DFT results

crystal & space group & functional & remark & ΔH$_f$ [eV atom⁻¹] \\
\hline
RhCu5 & Amm2 & LAK & doubtful: it includes the strain energy of another functional's geometry & 0.05 \\
MnRhNiIn & Pmmm & hybrid DFT (HSE06) & doubtful: it includes the strain energy of another functional's geometry & -0.45 \\
AcBiK2S4 & P2/m, #10 & DFT (r2SCAN) & - & -1.56 \\
K2PbBr4 & C2/m & hybrid DFT (HSE06) & - & -1.55 \\